Computed values

According to PBEsol, the Sc-Pd-Sn compound ScPdSn [F-43m, cubic] (fixed ScNiSn cell) has a mean density of states in a window of roughly ±0.2 eV centred on E_F of 0.890 states/eV per atom and an average Fermi velocity of 3.462 10⁵ m/s.
At the rSCAN level, D022 tantalum trialuminide [I4/mmm, tetragonal] (-1.5% biaxial (100) strain at constant perpendicular cell length) shows a mean density of states in a window of roughly ±0.2 eV centred on E_F of 0.143 states/eV per atom.
Experiment gives TiO2 (Pbca) a static permittivity of 78 (brookite). According to PBEsol, brookite (titanium dioxide) has a static ε_r of 64.4.
According to optB86b-vdW, Zr3Ru3Ir3AlIn2 [Imm2, orthorhombic] (remark: doubtful: it includes the strain energy of another functional's geometry) has an E_f of -0.67 eV atom⁻¹.
At the AK13 level, the sodium cadmium aluminum sulfide NaCd2AlS4 [I-42m, tetragonal] (fixed AgCd2AlS4 cell) shows an average ε_∞ of 3.916, a direction-averaged n(0) of 1.979 and a birefringence Δn (n_e − n_o) of 0.014.
At the PBEsol+D3(BJ) level, Si4C3Ge [P-43m, cubic] shows a volume of 12.4 Å^3/atom.
At the r2SCAN+D3(BJ) level, the Pt-Ag-Cu compound PtAgCu [P3m1, trigonal] shows a calculated VBM–CBM gap of 0.00 eV.
At the PET-OMat-S (machine-learned potential) level, the beryllium zinc sulfide BeZn3S4 [P-43m, cubic] shows a bulk modulus K of 74 GPa.
According to PBEsol, L12 CrPd3 (+4.5% [110]/[001] shear strain) (remark: not the ground state) has a magnetization M of 0.62 μB/atom.
According to GLLB-SC, TiSn2C3 [P63mc] has a conduction-band effective mass of 0.78 m_0.
At the HSE06+BSE level, the strontium calcium iodide SrCaI4 [P2/m, monoclinic] (ε_biax = -2% in the (100) plane) shows a 589 nm refractive index with excitonic contributions included of 2.139.
According to r2SCAN, the Ta-Rh compound TaRh2 [Cmmm, orthorhombic] (ε_biax = +0.8% in the (001) plane) has a lattice parameter along the a axis of 3.943 Å, a b-axis length of 12.09 Å, a unit cell dimension c of 3.777 Å, a calculated density of 14.27 g cm⁻³, an average nearest-neighbor distance ⟨d_NN⟩ of 2.689 Å and a shortest Ta–X distance (X in the first shell) of 2.651 Å.
According to r2SCAN, La2Ni2GeP [P-6m2, hexagonal] has an E_f of -1.01 eV atom⁻¹.
At the PBEsol level, CdAlSbSe [R3m, rhombohedral] shows a hole effective mass m_h* harmonically averaged over directions of 0.154 m_0, a G_H of 22.32 GPa, an isotropic Young's modulus in the Voigt–Reuss–Hill (VRH) scheme of 58.56 GPa, a C11 of 85.99 GPa and a C12 of 35.68 GPa.
At the PBEsol level, GaAl2BN4 [I-42m] (at 6 GPa) shows a calculated VBM–CBM gap of 2.99 eV.
At the r2SCAN level, TlInCd2F4Cl2 [I4mm, tetragonal] shows a lattice parameter along the a axis of 6.260 Å, a unit cell dimension c of 10.78 Å, a calculated density of 5.430 g cm⁻³, an average nearest-neighbor distance ⟨d_NN⟩ of 2.407 Å, a shortest Cd–X distance (X in the first shell) of 2.240 Å and a d_max from Cd to its first coordination shell of 2.534 Å.
According to PET-OMAD-S (machine-learned potential), the Zr-Au-In compound ZrAuIn [P63mc, hexagonal] has a volume of 20.2 Å^3/atom.
According to PBEsol, the Ca-Cu-Au compound CaCu2Au3 [P6/mmm, hexagonal] has a frequency of the lowest Γ-point optical mode (negative values denote imaginary frequencies) of 45.07 cm-1.
At the HSE06 level, AgGaTe2 [I-42d] (-0.75% uniaxial strain along [110]) shows a frequency of the lowest Γ-point optical mode (negative values denote imaginary frequencies) of 33.13 cm-1.
At the PBEsol level, potassium metagallate [P63/mmc, hexagonal] shows a G_H of 60.96 GPa, an isotropic Young's modulus in the Voigt–Reuss–Hill (VRH) scheme of 156.1 GPa, a C11 of 215.7 GPa, a C12 of 99.36 GPa and a C13 of 49.77 GPa.
At the PBEsol level, the Mg-W-Pt compound MgWPt2 [P4/mmm, tetragonal] shows a C33 of 283.5 GPa, a C44 of 108.0 GPa, a direction-averaged Drude plasma frequency of 5.972 eV, a Drude plasma frequency for light polarized in the basal plane of 6.349 eV, an intraband plasma energy for polarisation parallel to the c axis of 5.134 eV and a directionally averaged resistivity–mean free path product of 9.752 10⁻¹⁶ Ω m².
At the HSE06 level, Sn3CSi2 [Imm2] (remark: without LO-TO splitting) shows a top zone-centre optical mode of 909 cm-1.
According to WC, the sodium gold selenide Na3AuSe2 [R-3c, rhombohedral] has a volume of 25.9 Å^3/atom.
According to r2SCAN, SnSi2O6 [Ima2, orthorhombic] has an E_f of -2.47 eV atom⁻¹.